DFT results

ordered In<sub>0.75</sub>Al<sub>0.25</sub>Sb (space group P-43m); PBEsol; E<sub>f</sub> -0.08 eV per atom
Cs<sub>2</sub>TlInBr<sub>4</sub> (space group P2/m); r2SCAN; E<sub>f</sub> -1.51 eV per atom
KBC (space group P6<sub>3</sub>/mmc); HSE06; E<sub>f</sub> 0.25 eV per atom
Al<sub>4</sub>NP<sub>2</sub>Bi (space group Pmm2); r2SCAN; E<sub>f</sub> -0.43 eV per atom
Ti<sub>6</sub>Nb<sub>2</sub>MoNi<sub>3</sub> (space group Cmmm); r2SCAN+rVV10; E<sub>f</sub> -0.18 eV per atom
ordered In<sub>0.5</sub>Ga<sub>0.5</sub>Sb (space group C222); LDA (remark: doubtful: it includes the strain energy of another functional's geometry); E<sub>f</sub> 0.01 eV per atom
Sn4S6SeTe (space group R3m); rev-vdW-DF2 (remark: doubtful: it includes the strain energy of another functional's geometry); E<sub>f</sub> -0.44 eV per atom
HfTaNbSi<sub>6</sub> (space group P2); WC; E<sub>f</sub> -0.59 eV per atom
MgPd2Ga (space group P4/mmm); PBEsol; E<sub>f</sub> -0.69 eV per atom
Ca2RhAuN (space group P4/mmm); SG4; E<sub>f</sub> -0.67 eV per atom
MoVTe<sub>4</sub> (space group P-6m2); HSE06 (remark: doubtful: it includes the strain energy of another functional's geometry); E<sub>f</sub> -0.40 eV per atom
Mg4ZnO5 (space group Immm); r2SCAN; E<sub>f</sub> -2.75 eV per atom
Cs<sub>2</sub>RbAuC<sub>4</sub>N<sub>4</sub> (space group Cc); HSE06; E<sub>f</sub> -0.17 eV per atom
Sc<sub>2</sub>Co<sub>3</sub>Al (space group R-3m); PBEsol; E<sub>f</sub> -0.44 eV per atom
tetragonal SmAs2O4Br (space group P4/mmm, tetragonal); MACE-MPA-0 (machine-learned potential); E<sub>f</sub> -1.76 eV per atom
RaAu<sub>2</sub>I<sub>6</sub> (space group I4/mmm); PBEsol; E<sub>f</sub> -0.79 eV per atom